{"formula": "Cu1 La1 Mg1 Zn1", "sg": "F-43m", "xc": "HSE06", "remark": "doubtful: it includes the strain energy of another functional's geometry", "formation enthalpy [eV/atom]": -0.27}
{"formula": "C1 N3 V2 W2", "sg": "Pmm2", "xc": "SOGGA", "formation enthalpy [eV/atom]": -0.68}
{"formula": "Au1 In1 Ni2 Sn2", "sg": "P-4m2", "xc": "SevenNet-l3i5 (machine-learned potential)", "formation enthalpy [eV/atom]": -0.15}
{"formula": "Au1 La2 Si1", "sg": "Amm2", "xc": "r2SCAN", "formation enthalpy [eV/atom]": -0.82}